Calculated properties

Q: What does the study of a defect in DD-RSH-CAM (on r²SCAN+rVV10's structures) give for the bromine vacancy in Cs2Cd2AsBr3 (P-4m2, No. 115)?
A: The defect's donor level by DD-RSH-CAM, below the conduction-band bottom is 0.80 eV, the defect's acceptor level by DD-RSH-CAM, above the valence-band top is 1.88 eV and the distance of the anion vacancy's deepest level from a band edge, by DD-RSH-CAM is 0.80 eV.

Q: What does the study of a defect in DD-RSH-CAM (on r²SCAN's structures) give for the nitrogen vacancy in Zn2TiSnN4 (Pmn21, No. 31)?
A: The defect's donor level by DD-RSH-CAM, below the conduction-band bottom is 0.66 eV, the defect's acceptor level by DD-RSH-CAM, above the valence-band top is 3.19 eV and the distance of the anion vacancy's deepest level from a band edge, by DD-RSH-CAM is 0.66 eV.

Task: estimate the the study of a defect in DD-RSH-CAM (with r²SCAN's lattice and size correction) result for a phosphorus-for-sulfur substitution in Ca3PbS4 (C2/m, No. 12).
Answer: defect's donor level by DD-RSH-CAM, below the conduction-band bottom 2.73 eV, defect's acceptor level by DD-RSH-CAM, above the valence-band top 0.75 eV and defect's deepest level by DD-RSH-CAM, from the nearer band edge 0.75 eV